DFT results

| crystal | case | method | remark | result |
|---|---|---|---|---|
| B2H6 adsorbed on fluorinated β-Ga2O3(010), with 2.9 terminal F and 8.7 bridging F per nm² | coverage 0.73 per nm², intact | ωB97M-V//r2SCAN+rVV10 | not checked against measurements; the surface is metastable, as it has a lower form | ΔE$_{ads}$ (negative means binding) -0.61 eV |
| N$_{2}$O on TiN(111) with surface NH groups at full coverage in the next nitrogen lattice positions | coverage 1.08 per nm², intact | rev-vdW-DF2 | not checked against measurements; an idealized termination | ΔE$_{ads}$ (negative means binding) -0.16 eV |
| HBr adsorbed on Si-terminated Mo3Si(110) | - | r2SCAN+rVV10//rev-vdW-DF2 | the same calculation in rev-vdW-DF2 missed its lab check; some starts fell apart, so it may be short-lived | binding energy to the surface (negative if bound) -0.39 eV |
| SiMe2(NMe2)2 adsorbed on W(110), with half a layer of O in threefold hollows (2×1) | coverage 0.88 per nm², intact | rev-vdW-DF2 | not checked against measurements | ΔE$_{ads}$ (negative means binding) -0.74 eV |
| SiMe4 adsorbed on Si(111), with one H on each top Si atom | coverage 0.87 per nm², intact | r2SCAN+rVV10 | not checked against measurements | ΔE$_{ads}$ (negative means binding) -0.26 eV |
| HCl on Cl-precovered Ir(111) (7.8 Cl/nm²) | 1.03 nm² cell | RPBE//rev-vdW-DF2 | the same calculation in rev-vdW-DF2 missed its lab check on clean surfaces; the search may have missed a lower arrangement of the layer | binding energy to the surface (negative if bound) 0.07 eV |
| AlH2(CH2CHCH2) adsorbed on Al/Rh-terminated RhAl(110) | - | RPBE//rev-vdW-DF2 | the same calculation in rev-vdW-DF2 missed its lab check | binding energy to the surface (negative if bound) -2.44 eV; formation energy relative to Al(s), CH$_{4}$(g) and H$_{2}$(g) 1.91 eV |
| SiH$_{4}$/NiSi(111) adsorption system (Ni/Si-terminated, precovered with 2.6 Si atoms nm⁻²) | 1.16 nm² cell | rev-vdW-DF2 | this method missed its lab check on clean surfaces | binding energy to the surface (negative if bound) -0.23 eV; ΔΔE_ads vs. clean surface (positive = weaker binding) 0.04 eV |
| clean beta-phase Mo$_{2}$N(001) substrate after Mo(C$_{6}$H$_{6}$)$_{2}$ adsorption | coverage 0.69 per nm², intact | r2SCAN+rVV10 | this method missed its lab check; partly dissociated, with a bond stretched by over 18%; the surface is metastable, as it has a lower form | ΔE$_{ads}$ (negative means binding) -3.89 eV |
| adsorption structure of AlCl3 on bare, non-hydroxylated m-HfO2(-111) | molecular adsorbate, areal density 0.76 nm⁻² | r2SCAN+rVV10 | not checked against measurements; counts from the monomer, though the vapour can be largely dimers | ΔE$_{ads}$ (negative means binding) -3.60 eV |
| EtSH adsorbed on amorphous Si2N2O with 1.7 NH2, 3.4 OH and 3.4 NH per nm² | coverage 0.85 per nm², intact | RPBE-D3//r2SCAN+rVV10 | not checked against measurements; one small patch, and a learned potential made the glass; the surface is metastable, as it has a lower form | ΔE$_{ads}$ (negative means binding) -0.57 eV |
| H$_{2}$O on unpassivated, bare Co(0001) | coverage 1.19 per nm², intact | vdW-DF2 | the same calculation in r2SCAN+rVV10 missed its lab check | ΔE$_{ads}$ (negative means binding) -0.30 eV |
| C2H4 adsorbed on α-quartz SiO2(0001) with 9.7 geminal silanols per nm² | coverage 0.70 per nm², intact | ωB97M-V//r2SCAN+rVV10 | the same calculation in r2SCAN+rVV10 missed its lab check | ΔE$_{ads}$ (negative means binding) -0.24 eV |
| EtSH adsorbed on bare α-MoO3(010) | coverage 0.77 per nm², intact | r2SCAN+rVV10 | not checked against measurements; the gap nearly closes, so it's sensitive to the cell and method | ΔE$_{ads}$ (negative means binding) -0.27 eV |
| SiI$_{4}$(ads) on the mixed Mo–Si termination of tetragonal MoSi$_{2}$(110) | - | optB88-vdW//rev-vdW-DF2 | the same calculation in rev-vdW-DF2 missed its lab check | binding energy to the surface (negative if bound) -3.24 eV; ΔE$_{f}$ (vs. HI(g), SiH$_{4}$(g), H$_{2}$(g)) -5.97 eV |
| CO on CO-precovered Rh(211) (precoverage 5.6 nm⁻²) | 1.07 nm² cell | optB88-vdW//rev-vdW-DF2 | the same calculation in rev-vdW-DF2 missed its lab check on clean surfaces | binding energy to the surface (negative if bound) -1.81 eV; ΔΔE_ads vs. clean surface (positive = weaker binding) 0.30 eV |
| HfCl3 adsorbed on Si-terminated HfSi(210) (axes b < c < a) | - | optB88-vdW//rev-vdW-DF2 | the same calculation in rev-vdW-DF2 missed its lab check | binding energy to the surface (negative if bound) -3.84 eV; formation energy relative to Hf(s), HCl(g) and H$_{2}$(g) -6.64 eV |
| SiF4 adsorbed on Si-terminated CoSi2(111) | - | RPBE//rev-vdW-DF2 | the same calculation in rev-vdW-DF2 missed its lab check | binding energy to the surface (negative if bound) 0.08 eV; ΔE$_{f}$ (vs. HF(g), SiH$_{4}$(g), H$_{2}$(g)) -4.55 eV |
| SiH$_{4}$ on F-precovered Mo(110) (10.7 F/nm²) | 1.12 nm² cell | rev-vdW-DF2 | this method missed its lab check on clean surfaces; the layer rearranges into a higher form than its reference, and a lower one may exist; an adsorbed state may be short-lived; it may split as it lands; the layer has a lower arrangement that the search missed | binding energy to the surface (negative if bound) -1.31 eV; ΔΔE_ads vs. clean surface (positive = weaker binding) 1.14 eV |
| BuSH adsorbed on Si0.5Ge0.5(100)-(2×1), with one H on each dimer atom | coverage 0.82 per nm², intact | RPBE-D3//r2SCAN+rVV10 | not checked against measurements; one random arrangement of the alloy | ΔE$_{ads}$ (negative means binding) -0.40 eV |
| adsorbed cyclo-CH$_{2}$CH$_{2}$CH$_{2}$CHCH on the Si-terminated (210) surface of TiSi (indexed with b < c < a) | - | r2SCAN+rVV10//rev-vdW-DF2 | the same calculation in rev-vdW-DF2 missed its lab check | binding energy to the surface (negative if bound) -0.89 eV; ΔE$_{form}$ (ref. CH$_{4}$(g) and H$_{2}$(g)) 4.54 eV |
| H$_{2}$S adsorbed on freestanding graphene | coverage 0.77 per nm², intact | rev-vdW-DF2//r2SCAN+rVV10 | not checked against measurements | ΔE$_{ads}$ (negative means binding) -0.17 eV |
| GaMe3 adsorbed on bare α-Al2O3(0001) | coverage 0.73 per nm², intact | RPA+rSE@PBEsol//r2SCAN+rVV10 | not checked against measurements; at best metastable, as a reacted form is lower in r2SCAN+rVV10 | ΔE$_{ads}$ (negative means binding) -1.66 eV |
| adsorbed TaI$_{4}$ species on the N-terminated (10$\bar{1}$1) facet of ε-phase TaN | - | rev-vdW-DF2 | this method missed its lab check; some starts fell apart, so it may be short-lived | binding energy to the surface (negative if bound) -5.47 eV; formation energy relative to Ta(s), HI(g) and H$_{2}$(g) -7.52 eV |